Calculated properties

* dissociative (e,2e) ionization of gas-phase Ag(PF₃) to PF₃⁺ and neutral Ag: CCSD(T)//ωB97X-D3(BJ) (remark: not checked against measurements) thermochemical threshold energy at 0 K 11.38 eV
* gas-phase ion-pair formation e⁻ + InMe2(SiH3) → InMe2⁺ + SiH3⁻ + e⁻: r2SCAN-D4//ωB97X-D3(BJ) (remark: not checked against measurements) thermochemical threshold energy at 0 K 7.09 eV